Computed values

compound & space group & theory & absolute Raman scattering efficiency of the strongest line [×10⁻⁹ per cm per sr] & total Raman scattering efficiency [×10⁻⁹ per cm per sr] \\
\hline
AlN & F-43m & r2SCAN & 45 & 45 \\
zinc-blende ZnSe & - & r2SCAN & 13 & 13 \\
cubic zinc telluride & F-43m, No. 216 & r2SCAN+rVV10 and r2SCAN & 11 & 11 \\